Computed values

compound; space group; system; functional; remark; result
intermetallic Y₃Zn₂Ga₄; C2/m, No. 12; substitutional cadmium on the gallium site (next to 2 Ga and 1 Zn), 1 out of 12; DFT-PBEsol; -; N(E) within ~0.4 eV of E_F 0.519 states/eV per atom
BaYPt2P2; P-3m1; -; revTPSS; -; N(E) within ~0.4 eV of E_F 0.331 states/eV per atom
palladium tin phosphide (Pd₇SnP₂); Fmmm, No. 69; -; AM05; -; N(E) within ~0.2 eV of E_F 0.466 states/eV per atom
titanium tungsten niobium oxide (TiW₂NbO₈); Cmmm, No. 65; (1 0 0) facet, 10.1-Å-thick slab; MS1; -; work function φ 4.05 eV
PbN₂S₂; P2₁2₁2₁, No. 19; neutral vacant nitrogen site (1-fold site), 40 atoms per supercell, pure elements as reference; DFT (LDA); doubtful: it includes the strain energy of another functional's geometry; formation enthalpy 0.72 eV
magnesium iridium germanide (MgIrGe); P6̄2m, No. 189; -; DFT-PBEsol; -; "Hill shear modulus 56.60 GPa; aggregate Young's modulus Y (VRH) 151.2 GPa; stiffness matrix element C11 269.0 GPa; stiffness matrix element C12 127.4 GPa; stiffness matrix element C13 108.0 GPa; stiffness matrix element C33 188.3 GPa"
La₂GeBr₂; P3̄m1, No. 164; neutral bromine-on-lanthanum antisite, supercell of 35 atoms; r²SCAN+D3(BJ); -; "mean outward NN displacement Δr around the defect 0.108 angstrom; maximum displacement of a host atom from its unrelaxed position 0.199 angstrom"
intermetallic Mg₇In; P6̄m2, No. 187; substitutional tin on the magnesium site (site 2 of 3), 2.38% Sn substitution; PBEsol+D3(BJ); -; N(E) within ~0.4 eV of E_F 0.426 states/eV per atom